Calculated properties

With GGA-PBEsol, we obtain for Y3NiSb3 (P4/nmm) a shear modulus of 38 GPa and a Young's modulus of 97 GPa.
With r2SCAN meta-GGA, we obtain for VUCsO6 (P2_1/c) a computed least direct gap of 2.43 eV.
With r2SCAN+U, we obtain for TaCr11Ca12O48 (C222) a volume of 14 Å³/atom.
With r2SCAN meta-GGA, we obtain for the AlInO3(10-10) surface (P6_3/mmc) an ionization potential of 5.7 eV.